DFT results

r2SCAN+rVV10 on r2SCAN geometries gives (101) cleavage of RuO2 (ruthenium dioxide) (space group #136) (structure type: rutile, bulk interlayer distance at the cut: 0.99 Å, termination: O on each side) (remark: not checked against measurements) a Griffith work of fracture after relaxation in a 1×1 in-plane cell (both fracture surfaces together) of 3.63 J/m2.
r²SCAN gives decohesion at a (0001) layer of tantalum atoms substituting for ruthenium in Ru (ruthenium) (space group #194) (tantalum sheet concentration 15.79/nm², equivalent to 1 in each primitive planar cell, neutral supercell, split at an interlayer distance of 2.13 Å) (remark: not checked against measurements; may be of another magnetic state) a relaxed W_sep (total for the two surfaces) of 5.75 J/m2.
RPBE on rescaled r2SCAN geometries predicts that decohesion at a (111) layer of copper atoms substituting for rhodium in Rh (rhodium) (space group #225) (Γ_Cu = 4.0 nm⁻² (1 per 4 primitive 2D cells), cell charge q = 0, cleaved between atomic planes spaced by 2.19 Å) (remark: not checked against measurements; may be of another magnetic state) has a relaxed W_sep (total for the two surfaces) of 3.45 J/m2.
r2SCAN+rVV10 on r2SCAN geometries predicts that cleavage on the (001) plane of SiO2 (space group P41212) (α-cristobalite structure, cut between atomic planes 0.79 Å apart, with O outermost on both sides, reconstructed in a cell of 4.97 × 9.94 Å) (remark: not checked against measurements; may depend on the slab's thickness; the slab may have begun to change phase, so it may depend on the thickness) has a relaxed work of separation W_sep for the lowest-energy structure found with r2SCAN (both surfaces combined) of 1.791 J/m2.
HSE06 on r2SCAN geometries gives (110) cleavage of TiO2 (titanium dioxide) (space group #141) (anatase structure, cut between atomic planes 1.34 Å apart, with Ti and O outermost on both sides) (remark: not checked against measurements; may depend on the slab's thickness; the clean faces are a reconstruction, which may need heat to form) a Griffith work of fracture after relaxation in a 1×1 in-plane cell (both fracture surfaces together) of 2.34 J/m2.
r²SCAN gives decohesion at a (100) layer of magnesium atoms substituting for molybdenum in Mo (molybdenum) (space group #229) (Γ_Mg = 2.52 nm⁻² (1 per 4 primitive 2D cells), cell charge q = 0, cleaved between atomic planes spaced by 1.58 Å) (remark: not checked against measurements; r2SCAN probably overstates the clean faces' magnetism) a relaxed W_sep (total for the two surfaces) of 5.88 J/m2.
HSE06 on r2SCAN geometries gives (010) cleavage of Si2N2O (disilicon dinitride oxide) (space group #36) (Si2N2O-type (a > b > c), N termination on both surfaces, cleavage between atomic layers 1.37 Å apart) (remark: not checked against measurements) a Griffith work of fracture after relaxation in a 1×1 in-plane cell (both fracture surfaces together) of 4.48 J/m2.
r2SCAN+rVV10 on r2SCAN geometries gives (111) cleavage of SrTiO3 (strontium titanate) (space group #221) (cubic perovskite, a cut that splits one atomic plane's atoms between the two sides, O outermost on one side and Sr and O on the other) (remark: not checked against measurements; in r2SCAN the structure is unstable, or nearly so, even before it's strained; may depend on the slab's thickness) a Griffith work of fracture after relaxation in a 1×1 in-plane cell (both fracture surfaces together) of 3.81 J/m2.
HSE06 on r2SCAN geometries predicts that cleavage on the (10-14) plane of Al2O3 (space group R-3c) (corundum-type structure, a cut that shares one atomic plane's atoms between the two sides, with O outermost on both sides) (remark: not checked against measurements) has a Griffith work of fracture after relaxation in a 1×1 in-plane cell (both fracture surfaces together) of 4.42 J/m2.
RPBE on rescaled r2SCAN geometries gives decohesion at a (100) layer of iridium atoms substituting for copper in Cu (copper) (space group #225) (Γ_Ir = 3.92 nm⁻² (1 per 4 primitive 2D cells), cell charge q = 0, cleaved between atomic planes spaced by 1.79 Å) (remark: not checked against measurements) a relaxed W_sep (total for the two surfaces) of 2.87 J/m2.
r2SCAN+rVV10 on r2SCAN geometries gives cleavage on the (0001) plane of MoP (space group P-6m2) (WC-type structure, cut between atomic planes 1.59 Å apart, with P outermost on one side and Mo on the other, reconstructed in a cell of 6.47 × 6.47 Å at 60°) (remark: not checked against measurements) a relaxed work of separation W_sep for the lowest-energy structure found with r2SCAN (both surfaces combined) of 5.57 J/m2.